Calculated properties

| compound | space group | case | theory | remark | result |
|---|---|---|---|---|---|
| tantalum diboride | P6/mmm, #191 | chlorine trapped by the boron vacancy, Cl adjacent to 1 B | PBEsol on rescaled r²SCAN geometries | not checked against measurements; the real crystal is probably full of vacancies, unlike this ideal one; the small cell strains the interstitial, raising its energy | ZPE-uncorrected E_bind(Cl_i–vacancy) with attraction taken as positive 2.52 eV; trapping energy of interstitial chlorine at the vacancy (positive if trapping is favourable, including r2SCAN zero-point energy) 2.55 eV |
| β-ZrF4(100) | - | reaction Zr* + F* + Hacnac(g) → Zr(acnac)* + HF(g) (acnac = 4-iminopent-2-en-2-olate) at a top Zr atom (originally bonded to 6 F), 1.54 nm² cell | HSE06-D3(BJ)//r²SCAN+rVV10 | not checked against measurements | reaction energy of the ligand's uptake -1.03 eV |
| WSe2 (2H polytype, P63/mmc) containing 6.7×10²⁰ Ti atoms per cm³ on 4.17% of its W lattice sites | - | layered bulk, periodic dopants (q = 0), undoped r2SCAN+rVV10 cell, w/o SOC | TASK on r²SCAN+rVV10 geometries | not checked against measurements; its carriers are neither clearly free nor bound | energy of the conduction valley at 0.25 along K→H above the CBM, undoped host 0.096 eV; Δ energy of the conduction valley 0.25 of the way from K to H above the CBM, doped vs. undoped 0.008 eV; energy depth of the K valence valley under the valence band edge, undoped host 0.222 eV |
| Si2H6 adsorbed on the Ir(211) surface with 1.6 preadsorbed acetylacetonate ligands per nm² | - | 1.82 nm² cell, acac: acetylacetonate | r²SCAN+rVV10//rev-vdW-DF2 | the same calculation in rev-vdW-DF2 missed its lab check on clean surfaces; it may split as it lands; the layer has a lower arrangement that the search missed | adsorption energy (negative values indicate binding) -0.58 eV |
| the gas-phase protolysis Pt(MeCp)(CH3)3 + HI → Pt(CH3)3I + MeCpH | - | MeCpH: 1-methylcyclopentadiene | ωB97M-V//ωB97X-D3(BJ) | this method missed its lab check on transition metals' reaction enthalpies | Gibbs free energy change for the reaction at 100 °C and 1 bar 2.1 kJ mol⁻¹; Gibbs free energy change for the reaction at 200 °C and 1 bar -2.7 kJ mol⁻¹; Gibbs free energy change for the reaction at 300 °C and 1 bar -7.3 kJ mol⁻¹; Gibbs free energy change for the reaction at 400 °C and 1 bar -11.7 kJ mol⁻¹ |
| vapor-phase ligand metathesis of WF6 with GeH4 giving WHF5 and GeH3F | - | - | r²SCAN-D4//ωB97X-D3(BJ) | not checked against measurements | ΔrH(298 K) 132.8 kJ mol⁻¹ |
| reaction Ru(EtCp)(dmpd)* → Ru(dmpd)* + (EtCp)* on Ru(10-15) precovered with 11.8 H per nm² | - | 1.69 nm² cell, dmpd: 2,4-dimethylpentadienyl | rev-vdW-DF2 | this method missed its lab check on clean surfaces' barriers; the barrier may be far too high, as the path may not begin at the reactant's lowest pose; DFT didn't follow the whole path | barrier height from the adsorbed reactant to the transition state 1.74 eV; ETS − E(gas-phase reactant) -1.06 eV |
| single Mo adatom on the Al(111) surface | - | - | transition-state theory on PBEsol with r²SCAN+rVV10's prefactor | the same calculation in r2SCAN+rVV10 missed its lab check on barriers; the search for paths was incomplete; a lower route may have been missed; functionals disagree on its spin; the prefactor is assumed, and may be tenfold off; only a scale, as the barrier is under 3 kT | single-path rate of place exchange between adatom and surface atom at 400 °C 2.6e+11 s⁻¹ |
| heavily doped InSb (F-43m) with 1.56% substitution of In by Be ([Be] = 2.3×10²⁰ cm⁻³) | - | without spin-orbit coupling, r2SCAN+rVV10 cell size and shape kept as before doping, periodically spaced neutral dopants | LAK on r²SCAN geometries | not checked against measurements | number of mobile holes per impurity atom 1 |
| amorphous indium gallium zinc oxide with an atomic ratio of In:Ga:Zn = 1:3:6 | - | Zn atom (bonded to 4 O; 2.34 Å from the defect) at an O vacancy with one H 2.4 Å away (charge -1; as H on metal; the missing O was bonded to 2 In, 1 Ga and 1 Zn; the metals nearest to the vacant site are In at 1.7 Å, Ga at 1.9 Å, Zn at 2.3 Å, In at 2.6 Å and Zn at 3.4 Å) | HSE06 on r²SCAN geometries | such values missed their lab check; a learned potential made the glass; it may ionize in a larger cell; metals trap two of the electrons, and in HSE06 such forms are almost never as stable as charge +1 | ⁶⁷Zn NMR quadrupolar coupling parameter C_Q 40.4 MHz |
| Al3 Hf1 | I4/mmm, #139 | freestanding 0.7 nm (112) film, D0_22, 3 atomic layers thick, T = 300 K, transport along [11-1], projected onto atomic spheres | r²SCAN | - | fraction of the ballistic conductance carried by layer 1 from the top (Al/Hf) 40.2 %; fraction of the ballistic conductance carried by layer 2 from the top (Al/Hf) 19.6 % |
| gaseous SeH(NHtBu) | - | name: (tert-butylamido)hydridoselenium | binary-encounter-Bethe (BEB) theory on Hartree-Fock orbitals with an ωB97M-V threshold | not checked against measurements | electron-impact TICS at 10 eV 0.289 Å²; electron-impact TICS at 12 eV 0.927 Å²; electron-impact TICS at 15 eV 2.50 Å²; electron-impact TICS at 20 eV 6.24 Å²; electron-impact TICS at 30 eV 11.7 Å²; electron-impact TICS at 50 eV 16.2 Å² |
| WSe2 | - | recoiling Se atom, 2H polytype, bonded to 3 W, 150-atom cell at 0 K, at r2SCAN+rVV10's lattice, kicked along [0.7 0.3 -1 0.48], 31° from pointing at a bonded neighbour, on a line that passes 0.9 Å from the Se atom 4.6 Å ahead, one trajectory after a recoil of 67.5 eV | r²SCAN molecular dynamics | - | displacement of the primary knock-on atom from its lattice site at 6.21 fs 0.78 Å; displacement of the primary knock-on atom from its lattice site at 8.09 fs 1.01 Å; displacement of the primary knock-on atom from its lattice site at 12.27 fs 1.45 Å; displacement of the primary knock-on atom from its lattice site at 18.28 fs 1.97 Å; displacement of the primary knock-on atom from its lattice site at 28.27 fs 2.82 Å; displacement of the primary knock-on atom from its lattice site at 41.34 fs 3.67 Å |
| copper | Fm-3m, #225 | decohesion at a (100) layer of tantalum atoms substituting for copper, Ta coverage 3.92 atoms nm⁻² or 1 per 4 primitive 1×1 cells, no net cell charge, cleavage through a 1.79 Å interlayer gap, Ta on the relaxed free surface after separation | r²SCAN | - | vacuum work function (of the face with Ta) 4.26 eV |
| amorphous In-Zn-O with In:Zn = 1:3 | - | Zn atom (bonded to 3 O; to 4 O without the defect; 1.82 Å from the defect) at an O vacancy with one H 2.4 Å away (charge -1; as H on metal; the missing O was bonded to 1 In and 3 Zn; the metals nearest to the vacant site are In at 1.7 Å, Zn at 1.8 Å, Zn at 2.0 Å, Zn at 2.3 Å and In at 3.3 Å) | r²SCAN | not checked against measurements; a learned potential made the glass; it may ionize in a larger cell; metals trap two of the electrons, and in HSE06 such forms are almost never as stable as charge +1; without the cell's charged background, about 0.2 eV higher per unit of positive charge; with the core hole its sign may differ | initial-state chemical shift of the Zn 1s binding energy from its mean in the defect-free film 0.46 eV; Zn 1s BE shift (initial state only, same atom, defective minus pristine) 0.62 eV |
| bare (110) face of GaAs | - | surface As atom (bonded to 3 Ga, and to Al of the adsorbate; 0.2 Å below the adsorbate-free surface's top heavy atom) beside intact adsorbed AlMe2Cl, surface coverage 0.74 nm⁻² | HSE06 ΔSCF on r²SCAN+rVV10 geometries | its lab check passed, but had no case like this; its calibration, in a metal, may not carry over | binding energy Eb of the arsenic 3d5/2 level with respect to the vacuum level of the surface without adsorbates (calibrated to one measured line) 45.93 eV |
| near-interface O vacancy in the nitrided SiO2/4H-SiC system on the polar (0001) and (000-1) faces | - | 5.6 Å into the amorphous SiO2 from interface 1, the Si face, (0001), of 4H-SiC against nitrided SiO2, total charge 0, reaction: Si-Si + H2O → Si-OH + H-Si | HISS | one path at one site in one model; may include a change elsewhere in the stack; not checked against measurements | ETS − EIS 1.17 eV; reverse activation energy 3.66 eV; reaction energy -2.49 eV |
| otherwise H-terminated diamond (110) surface | - | reaction CH3* + H* → CH4(g) (recombinative desorption) at two bonded surface atoms (C-CH3 and C-H), periodic surface cell, 1.07 nm² | HSE06-D3(BJ)//r²SCAN+rVV10 | r2SCAN+rVV10 missed its lab check on barriers; a higher saddle may lie on the way; the saddle covers only part of the step | activation barrier from the start of the path 3.20 eV; Eb,rev referenced to the adsorbed products 1.15 eV |
| clean nickel (111) surface | - | ordered monolayer of the carboxylic acid C3H6O2 (R-COOH → RCOO* + ½ H2, R = ethyl), 3.85 molecules per square nanometre, with 1 in the computational cell | r²SCAN+rVV10 on rev-vdW-DF2 geometries | this kind of calculation missed its lab check; such changes were mostly too negative | work function change upon coating -1.30 eV |
| amorphous Ga-Zn-O with Ga:Zn = 1:1 | - | O atom (bonded to 1 Ga and 3 Zn; 2.95 Å from the defect) at interstitial H (charge +1; as a hydroxyl; nearest metals Ga at 2.4 Å, Zn at 2.5 Å, Ga at 2.6 Å, Zn at 3.1 Å and Zn at 3.1 Å) | LAK on r²SCAN geometries | such values missed their lab check; a learned potential made the glass; includes a lasting rearrangement of the glass | ¹⁷O NMR quadrupolar coupling parameter C_Q 1.79 MHz |
| Si2N2O on (001) silicon | - | O atom (bonded to 2 Si at 1.59 to 1.60 Å with an angle of 120°; 3.8 Å from the defect's centre; 4.0 Å into the amorphous Si2N2O from the interface) at an N vacancy (charge +1; 0.7 Å into the amorphous Si2N2O from the interface) in a stack | r²SCAN ΔSCF on HSE06 geometries | atoms' shifts narrowly missed their lab check; one small model of the interface; atoms move off their sites | oxygen 1s binding energy minus its average over the interior of the amorphous Si2N2O lacking the defect 0.74 eV |
| Bi_2 adsorbed on the (2×1) O/W(110) surface with 0.50 ML O in triply coordinated sites | - | lowest-lying isomer found, unreacted with the support | GGA-PBEsol | the same calculation in r2SCAN+rVV10 missed its lab check | energy gain per atom on clustering of isolated adatoms (positive if clustering is favourable) -0.03 eV; detachment energy of one atom to an isolated adatom -0.05 eV; cohesive energy per atom of the adsorbed cluster, including its bonding to the surface, vs. free atoms (positive = bound) 3.32 eV |
| amorphous In-Ga-O with In:Ga = 2:1 | - | Ga atom (bonded to 5 O; 1.98 Å from the defect) at an O vacancy (charge +2; the missing O was bonded to 2 In and 1 Ga; nearest metals Ga at 2.0 Å, In at 2.2 Å, In at 2.6 Å, In at 3.0 Å and Ga at 3.4 Å) | HSE06 on r²SCAN geometries | such values missed their lab check; a learned potential made the glass | ⁷¹Ga QCC (C_Q) -22.4 MHz |
| splitting of surface-bound Co(CH3N(CH3)CH2CHN(CH3)CH3)Cl2 into surface-bound CoCl2 and CH3N(CH3)CH2CHN(CH3)CH3 on cobalt(0001) | - | - | rev-vdW-DF2 | - | zero-point vibrational energy correction to the forward reaction barrier -0.02 eV |